Simulation summary

According to DFT (PBEsol), Pd$_7$SnGe$_2$ (palladium tin germanide) in I4/mmm has a bulk modulus of 171 GPa.
According to SevenNet-l3i5 (machine-learned potential), LiBaBiCl$_6$ (lithium barium bismuth chloride) in P312 has a bulk modulus of 21 GPa.
According to DFT (PBEsol), Y$_3$NbRu$_4$ intermetallic in P4/mmm has a bulk modulus of 150 GPa.
According to DFT (PBEsol), Cs$_3$InBr$_4$ (cesium indium bromide) in I4/mmm has a bulk modulus of 14 GPa.